Calculated properties

crystal  space group  functional  atomic volume [A^3/atom]
tetragonal Cs₂HgSnTe₄  P4/nbm, no. 125  r²SCAN+rVV10  38.8